Within r²SCAN, [010](101) slip in nickel silicide (Ni2Si) in Pnma, No. 62 (0.77 Å gap between the atomic planes sheared past each other, unit cell with b < a < c) (remark: not checked against measurements) is found to have a unstable stacking fault energy (relaxed only along the normal) of 1842 mJ/m², a fraction of the slip at the energy's maximum (relaxed only along the normal) of 0.5 and a greatest restoring stress (relaxed only along the normal) of 20.68 GPa.
[001](100) slip in RhAl intermetallic in Pm-3m, No. 221 was studied in PBEsol on r²SCAN geometries (remark: not checked against measurements), where its unstable stacking fault energy (relaxed only along the normal) equals 1659 mJ/m².
Within LDA on r²SCAN geometries, the γ-line for a rigid shift of 1/6[11-2] on the (111) plane of zinc telluride (ZnTe) in F-43m, No. 216 (glide-set plane, 2% in-plane biaxial compression) (remark: not checked against measurements) is found to have a unstable stacking fault energy (relaxed only along the normal) of 776 mJ/m² and a fault energy after the whole slip (relaxed only along the normal) of 19.4 mJ/m².
Within LDA on r²SCAN geometries, the γ-line for a rigid shift of 1/2[1-10] on the (111) plane of Cu3Au intermetallic in Pm-3m, No. 221 (interlayer distance across the slip plane: 2.16 Å) (remark: not checked against measurements) is found to have a unstable stacking fault energy (also relaxed sideways) of 326 mJ/m².